Zn2Sn2Sb3P (C2)
functional: G0W0 with spin-orbit coupling
computed energy gap: 0.34 eV

(001) Sc3GeSe2 surface (Immm)
functional: r2SCAN+rVV10
vacuum work function: 2.99 eV

Ir3Ge2 (Cmcm)
functional: r2SCAN meta-GGA
spin polarization P of the electric current (P < 0 for minority spin): 0.00 %
minimum plasma frequency over all directions: 2.06 eV
largest principal value of the plasma frequency tensor: 5.47 eV
ρλ product: 21.0 10⁻¹⁶ Ω m²
resistivity times electron mean free path along the axis where the product is smallest: 10.1 10⁻¹⁶ Ω m²
resistivity times electron mean free path along the axis where the product is largest: 50.7 10⁻¹⁶ Ω m²

(100) Ti3MoB4 surface (Pm)
functional: r2SCAN meta-GGA
specific surface energy: 3.52 J m⁻²

Sr2AgAl7 (P4mm)
functional: r2SCAN meta-GGA
density: 3.58 g cm⁻³
E_compound − E_competing phases: -10 meV/atom
cohesive energy Ec: 3.45 eV/atom
DOS at EF: 0.23 per eV per atom

zircon-type YAsO4
functional: a search for surface states (r2SCAN)
computed band gap narrowing due to unoccupied surface states: 0.04 eV
computed extent of occupied surface states into the band gap: 0.41 eV
computed combined extension of occupied and unoccupied surface states into the gap: 0.46 eV

Mg2InSbN4 (Pmn21)
functional: r2SCAN meta-GGA
shear modulus: 64 GPa
Young's modulus: 166 GPa

Pb15OsTe24 (P1)
functional: r2SCAN+rVV10
formation energy per atom: -0.25 eV/atom

(150) NdCoSi2 surface (Cmcm), ISPIN = 1
functional: r2SCAN meta-GGA
vacuum work function: 3.85 eV

Y2ZrO5 (Pnma)
functional: r2SCAN meta-GGA
density: 5.31 g cm⁻³
E_compound − E_competing phases: 85 meV/atom
cohesive energy Ec: 7.28 eV/atom

HfZr2Fe9 (P3m1)
functional: r2SCAN meta-GGA
compression modulus: 149 GPa

Hf4NbC4 (I4/m)
functional: r2SCAN meta-GGA
density: 11.64 g cm⁻³
E_compound − E_competing phases: 70 meV/atom
cohesive energy Ec: 7.83 eV/atom
DOS at EF: 0.46 per eV per atom

Cs3PrSb2O6 (P-3m1)
functional: r2SCAN meta-GGA
compression modulus: 36 GPa

Ca8Mn8GeSi7O32 (Cm)
functional: HSE06 hybrid DFT
maximum local moment m_max: 4.27 μB
magnetisation μ0M: 0.00 T
E(lowest non-FM order) − E(FM): -8 meV per magnetic atom

InAsO3 (Pnma)
functional: lattice dynamics at Γ (perturbation theory in HSE06+D3, with r2SCAN's k-mesh correction)
frequency of the lowest Γ-point optical mode: 88 cm^-1
maximum zone-center phonon frequency without the nonanalytic correction: 738 cm^-1

Zr4GaC3 (P63/mmc)
functional: r2SCAN meta-GGA
elongation of the Wulff shape: 1.13
flatness of the Wulff construction: 1
percentage area of the main crystallographic form in the equilibrium habit: 56.5 %
weighted surface energy of the Wulff shape: 2.08 J m⁻²
formation energy at a particle size of 5 nm: -0.684 eV/atom
equilibrium morphology sphericity: 0.91

CeCuGe2 (Cmcm)
functional: r2SCAN meta-GGA
maximum local moment m_max: 0.97 μB
magnetisation μ0M: 0.00 T
magnitude of the spin polarisation of the Fermi-level density of states: 0.00 %
E(lowest non-FM order) − E(FM): -25 meV per magnetic atom

Mg2CdZnSe4 (I-42m), neutral Zn vacancy
functional: r2SCAN meta-GGA
change in net magnetic moment per vacancy: 0.00 μB

(110) Ta surface (Im-3m)
functional: r2SCAN meta-GGA
remark: on (110)
energy barrier for dissociating gaseous CH4 on the surface (r²SCAN): 0.639 eV
DFT-r2SCAN energy of side-by-side CH4 dissociation products: -1.43 eV
r2SCAN transition-state energy for CH4 dissociation: 0.64 eV

P2Se3 (P21/c)
functional: r2SCAN+rVV10
compression modulus: 19 GPa

Ce2BiN (P4/nmm)
functional: r2SCAN+rVV10
compression modulus: 61 GPa

La3Ni4Ga7 (C2/m)
functional: r2SCAN+rVV10
atomic volume: 17.8 Å^3/atom

c-BN, carbon substitutional on nitrogen
functional: the study of a defect (r2SCAN, against HSE06's band edges, with one trapped carrier's self-interaction removed)
defect formation energy for a midgap Fermi level, minimized over the allowed atomic chemical potentials: 0.73 eV

Ca2RhZn (P21/m)
functional: r2SCAN meta-GGA
atomic volume: 23.9 Å^3/atom